DFT results

trigonal Co2Fe3Pt (#164)
functional: PBEsol
total magnetic moment per atom: 2.10 Bohr magnetons per atom

tetragonal O6Sr2TiZr (#87)
functional: MACE-MPA-0+D3(BJ) (machine-learned potential)
formation energy: -3.42 eV per atom